DFT results

CaCl2-type CaBr2 (Pnnm) (-2.4% biaxial strain in the (100) plane) was studied in PBEsol, where its frequency of the lowest Γ-point optical mode (negative values denote imaginary frequencies) equals 36.02 1/cm. Within PBE, B2 RuTa (remark: doubtful: the cell is unstable against strain in DFT) is found to have an elastic constant C11 of 125.3 GPa, an elastic constant C12 of 316.8 GPa and an elastic constant C44 of 83.18 GPa.